Simulation summary

Crystal; Symmetry; Case; Theory; Remark; Result; experiment
spinel FeV2O4; -; -; r2SCAN+U+rVV10; -; "largest atomic moment 3.31 μB; magnetisation 0.00 T; lead of parallel spins over the best other order -46 meV per magnetic atom"; saturation moment per atom 0.279 μB (spinel)
tetragonal MnRuCuAl2; I4mm; -; r2SCAN; -; "shear modulus 86 GPa; Young's modulus 215 GPa"; -
tetragonal Ba4Sm4Zn2Ni2Mn2Fe2O21; P-4m2; -; r2SCAN; -; formation energy -2.55 eV/atom; -
cubic Cs6BaCl8; Fm-3m; -; r2SCAN; -; formation energy -2.37 eV/atom; -
monoclinic Al3V2O8; P21; -; HSE06; the magnetic order is undecided; "largest atomic moment 1.46 μB; magnetisation 0.29 T; lead of parallel spins over the best other order 0.0 meV per magnetic atom"; -
tetragonal Th2CoC2; I4/mmm; -; r2SCAN+rVV10; -; net magnetic moment 0.00 μB/atom; -
orthorhombic RbNdNb2O6; Pmma; no spin; r2SCAN; -; "density 6.46 g/cm³; states at Fermi level 0.323 per eV per atom"; -
orthorhombic ordered CdTe0.2Se0.8; Imm2; -; r2SCAN+rVV10; -; energy to give off solid Se 1.44 eV per Se atom; -